## KBiO2 [R-3m]
r2SCAN+rVV10 results
calculated direct gap E<sub>g</sub>^dir: 2.05 eV